DFT results

crystal  symmetry  case  experiment  method  remark  calculated E_gap [eV]
BiBaLi  P63/mmc, no. 194  in the LiBaSb lattice  -  SOGGA11-X  -  2.35
hafnon (HfSiO4)  -  external pressure of 15 GPa  HfSiO4 (amorphous) at ambient pressure: band gap = 6.0 eV  HSE06  -  7.09
Ba2Al4Si3Sn  P-4m2, no. 115  -  -  PBEsol+D3  -  0.00
CsLiMnTe2  I-4m2  -  -  MS-B86bl  not the ground state  1.37